We ran r2SCAN on r2SCAN+rVV10 geometries on a C atom (in C8H27HfN4; bonded to 3 H and N; one of 8 alike) of reacted Hf(NMe2)4 (turned into C8H27HfN4 (with H3 from the slab, on O)) on TiN(111) with a complete O monolayer at the would-be N positions and 1/3 ML of H bound to O (surface coverage 0.62 nm⁻²) (remark: an idealized termination; other products may be lower; the hole is probably overscreened in this small cell) and found that its final-state Bader charge of C, including the core-hole charge is -0.84 e and its Bader electrons gained by the adsorbate upon core-hole creation (overestimates the charge transfer) is 0.60. We ran r2SCAN on r2SCAN+rVV10 geometries on a C atom (bonded to O and Mo; one of 6 alike) of intact adsorbed Mo(CO)6 on hydroxylated (-111) surface of monoclinic HfO₂ (2.3 terminal OH/nm², 2.3 bridging OH/nm², 2.3 H₂O/nm²) (surface coverage 0.76 nm⁻²) and found that its Q_Bader of C (ground state) is 0.94 e and its spread of initial-state C 1s binding-energy shifts over like sites (maximum minus minimum) is 0.25 eV.